Formula, Space group, Case, Theory, Lowest of the three local vibrational mode energies of B (host atoms fixed) [meV], Energy quantum of the second-highest of the three localised boron vibrations with the host held fixed [meV], Energy of the highest of the three local vibrational modes of B in a frozen host lattice [meV]
cubic iron, Im-3m, "point defect B_i, FM, lowest-energy site, B coordinated by 6 Fe", RPBE, 66, 66, 105